Computed values

| Formula | System | Theory | Remark | (0/-2) charge transition level above the VBM of Si₀.₅Ge₀.₅ [eV] |
|---|---|---|---|---|
| Ge dangling bond (backed by two Si and one Ge) with added OH near the interface of SiO2 on relaxed Si0.5Ge0.5(001) | within Si₀.₅Ge₀.₅, 0.5 Å from interface no. 2 | r2SCAN | one site in one model; one charge is only metastable; a lower structure may be missing; the passivant doesn't stay bonded at the defect; the defect moves or rebonds away from this site; its rebonding leaves an atom further out short of a bond; the same calculation in HSE06 missed its lab check | 0.88 |